compound; symmetry; system; theory; remark; substitution energy E_sub [eV]
CaRhSi; P4/nmm, no. 129; In_{Si} defect, 1 of 8 replaced; BEEF-vdW; doubtful: it includes the strain energy of another functional's geometry; 0.97
Fe3O4; Amm2; Sc substituting for Fe (site 1 of 2), 1 in 18; vdW-DF2; doubtful: it includes the strain energy of another functional's geometry; -6.04
quadruple perovskite EuCu3Mn4O12; -; Cr_{Mn} defect, 1 of 8 replaced; DFT-PBEsol; not the ground state; -0.65
Ti2W3N5; P-6m2, no. 187; B_{N} defect (site 2 of 3), 1 of 20 replaced; DFT-PBEsol; -; 1.88